Q: What does r2SCAN+rVV10 give for tetragonal Mg5Bi2Te2 in P42/nmc?
A: The computed band-gap energy is 1.13 eV.

Task: estimate the r²SCAN result for rhombohedral PrWN3 in R3c.
Answer: E_form -1.14 eV atom⁻¹

Q: What does r²SCAN give for YRhO3 in Pnma?
A: The net spin moment is 0.00 μB/atom.

Task: estimate the r2SCAN+rVV10 result for LiV2Te3 in P6322.
Answer: D_calc 6.04 g/cc, formation energy ΔE_cp relative to the most competing phases 15 meV per atom, cohesion energy 3.90 eV atom⁻¹ and total DOS at the Fermi energy 0.13 per eV per atom

Q: What does r²SCAN give for trigonal TaNb2Ga2C2 in P-3m1?
A: The D_calc is 8.79 g/cc, the formation energy ΔE_cp relative to the most competing phases is 28 meV per atom, the cohesion energy is 6.51 eV atom⁻¹ and the total DOS at the Fermi energy is 0.35 per eV per atom.

Task: estimate the r²SCAN result for cubic MnPd7 in Fm-3m.
Answer: E_form -0.20 eV atom⁻¹

Task: estimate the r²SCAN result for Sc2HfN3 in Immm.
Answer: volume per atom 11.4 Å3/atom

Q: What does r²SCAN give for Y2Al2C3 in R-3m?
A: The shear modulus of elasticity is 103 GPa and the Young modulus is 248 GPa.